Calculated properties

Crystal; Symmetry; System; Method; Remark; Density of states within about 0.2 eV of the Fermi level [states/eV per atom]
ordered WGe0.5Si1.5(110); P4mm; 9.2 Å film; GGA-PBE; doubtful; 0.499